{"compound": "Zn7Be7Se10S4", "space_group": "P3", "method": "HSE06", "computed band-gap energy [eV]": 3.8}